First-principles data

formula	symmetry	theory	net magnetization [Bohr magnetons per atom]
BaPt3Cu2	P6/mmm	r²SCAN	0.00